Calculated properties

zincblende ZnS
functional: r²SCAN
crystallographic density Dx: 4.13 g/cm^3
decomposition energy (negative if stable): -601 meV atom⁻¹
energy of cohesion: 3.18 eV per atom
measured: density = 4.1 g/cm³ (zinc blende, average for mineral), cohesive energy = 609 kJ/mol (zinc blende)

WAlLaO6 (P312, trigonal)
functional: r²SCAN
crystallographic density Dx: 6.43 g/cm^3
decomposition energy (negative if stable): 41 meV atom⁻¹
energy of cohesion: 6.69 eV per atom

NaCl-type MgPo
functional: r²SCAN
crystallographic density Dx: 6.71 g/cm^3
decomposition energy (negative if stable): 72 meV atom⁻¹
energy of cohesion: 2.64 eV per atom
measured: MgPo (NiAs type, P63/mmc): density = 6.7 g/cm³ (calculated from lattice parameters)

MoSc3O6 (R-3, rhombohedral)
functional: r²SCAN+U
crystallographic density Dx: 4.50 g/cm^3
decomposition energy (negative if stable): 18 meV atom⁻¹

BePt8Ir8Si7 (F-43m, cubic)
functional: r²SCAN
crystallographic density Dx: 15.49 g/cm^3
energy of cohesion: 6.46 eV per atom
total density of states (TDOS) at EF: 0.36 per eV per atom

PbMg4GeV2O12 (I-42d)
functional: r²SCAN
crystallographic density Dx: 4.71 g/cm^3
decomposition energy (negative if stable): 58 meV atom⁻¹
energy of cohesion: 5.38 eV per atom

Hf2O (P-3m1, trigonal)
functional: r²SCAN
crystallographic density Dx: 13.49 g/cm^3
energy of cohesion: 7.04 eV per atom
total density of states (TDOS) at EF: 0.214 per eV per atom

IrCoGd2B4 (P21/m, monoclinic)
functional: r²SCAN+rVV10
crystallographic density Dx: 10.39 g/cm^3
decomposition energy (negative if stable): 48 meV atom⁻¹
energy of cohesion: 6.40 eV per atom

SnBNSe (P21, monoclinic)
functional: r²SCAN+rVV10
crystallographic density Dx: 4.56 g/cm^3
decomposition energy (negative if stable): 44 meV atom⁻¹
energy of cohesion: 5.22 eV per atom

Au4Ag3Pd5 (P-4m2, tetragonal)
functional: r²SCAN
crystallographic density Dx: 13.94 g/cm^3
decomposition energy (negative if stable): -7 meV atom⁻¹
energy of cohesion: 3.67 eV per atom
total density of states (TDOS) at EF: 0.19 per eV per atom

CaGeO3 wollastonite (P-1, triclinic)
functional: r²SCAN
crystallographic density Dx: 3.69 g/cm^3
decomposition energy (negative if stable): 12 meV atom⁻¹
energy of cohesion: 5.42 eV per atom
measured: density = 3.75 g/cm³ (wollastonite type)

ZnW2V2Ti2 (P4/mmm, tetragonal)
functional: r²SCAN
crystallographic density Dx: 9.96 g/cm^3
energy of cohesion: 5.23 eV per atom
total density of states (TDOS) at EF: 1.034 per eV per atom